First-principles data

| compound | system | method | remark | result |
|---|---|---|---|---|
| freestanding Hf0.5Zr0.5O2 membrane with (010) faces and 2 cation layers, derived from the polar oIII polymorph (Pca2_1) | polarization along the c axis, alternating Hf/Zr layers, coverage of 2 H2O per 27 Å² on each surface | LDA on r2SCAN+rVV10 geometries | the same calculation in r2SCAN+rVV10 missed its lab check; rough, as the bare film leaves this phase | energy of adsorption on the initially bare film, per H2O (negative when energetically favoured) -1.852 eV |
| Si–Ge bond cleavage in SiH(OH)2-GeH3 (a cluster model of SiGe) by F⁻ in aqueous solution | 3 additional explicit water molecules, 1 M etchant, associative mechanism | r2SCAN-D4/SMD//B3LYP-D4 | this method missed its lab check; the change with temperature is unreliable; ωB97M-V's barriers for Ge and SiGe are far above those from measured etch rates | base-10 logarithm of the per-bond Eyring rate in s⁻¹ at 80 °C and an etchant concentration of 1 mol L⁻¹ 5.8 |
| Ni adatom on Si-terminated fluorite NiSi2(111) | unreconstructed surface, lowest-energy termination | PBEsol + transition-state theory with r2SCAN vibrations | the same calculation in r2SCAN missed its lab check on pure metals' adatoms; a lower path may exist; this ideal face wouldn't be stable in equilibrium | lg D_defect (D in cm²/s, 300 °C) -16.2 |
| amorphous SiOCN with 11% H (modelled as Si40O40N18C10H14) | one CH4 molecule, at one cell's bottleneck, in a ring of 9 Si, 2 C, 4 N and 3 O atoms, centred 1.66 Å from the nearest atom of the undisturbed glass, closest contact H to H 1.79 Å | r2SCAN+rVV10 | not checked against measurements; the glass is a bond-switching model | permeation energy barrier ΔE_perm (top of the easiest pathway through the glass, with the free gas as zero) 1.50 eV; migration energy E_m (deepest site to the peak of the lowest-barrier path across the glass) 1.87 eV; ZPE-corrected minus uncorrected permeation barrier 0.13 eV |
| gas-phase dissociation NiCl2(OMe2)⁻ (in loosely held pieces) → NiCl(OMe2) + Cl⁻ | - | ωB97M-V//ωB97X-D3(BJ) | not checked against measurements | reaction energy for dissociation at 0 K 2.06 eV |
| m-HfO2(-111) with 2.3 terminal and 2.3 bridging OH nm⁻², after Br substitution of 3.1 OH nm⁻² | reaction OH(surface) + 1/2 Br2(g) → Br(surface) + 1/2 O2(g) + 1/2 H2(g), lateral cell area of 1.31 nm² | HSE06//r2SCAN+rVV10 | not checked against measurements | integral reaction energy at this coverage, averaged from zero coverage 1.65 eV |
| gas-phase reaction Hf(CH3O)(MeCp)2(CH3) + Si(NH2)4 → Hf(NHSi(NH2)3)(CH3O)(MeCp)2 + CH4 | second reactant: a molecular model of an amino group; surface modeled: silicon nitride | r2SCAN-D4//ωB97X-D3(BJ) | not checked against measurements | enthalpy of reaction at 298 K -103.3 kJ/mol |
| N,N'-diisopropylacetamidine adsorbed on α-cristobalite SiO2(101) with 4.9 single silanols per nm² | non-dissociative adsorption, θ = 0.61 nm⁻² | r2SCAN+rVV10 | this method missed its lab check | adsorbate binding energy E_b (more negative = stronger binding) -1.23 eV |